First-principles data

SSe3W2 [P3m1], neutral selenium monovacancy (site 3 of 3), 24-atom host supercell; HSE06; calculated widest gap near the Fermi level 0.777 eV; calculated gap between filled and empty levels 0.777 eV
CdZnO2 [P3m1], neutral Zn vacancy (site 1 of 2), 32-atom cell; HSE03; calculated widest gap near the Fermi level 0.331 eV; calculated gap between filled and empty levels 0.316 eV; net spin moment of the cell 2 μB; largest spin moment on one atom 0.487 μB
CdIn4MgS8 [F-43m], zinc substituting for indium, 12.5% Zn-doped; HSE06; calculated widest gap near the Fermi level 2.176 eV; calculated gap between filled and empty levels 0.000 eV; net spin moment of the cell 1 μB; largest spin moment on one atom 0.111 μB
GeN8Si5 [I-4], neutral germanium-on-silicon antisite defect (site 2 of 2), 28-atom host supercell; LDA; calculated widest gap near the Fermi level 3.270 eV; calculated gap between filled and empty levels 3.270 eV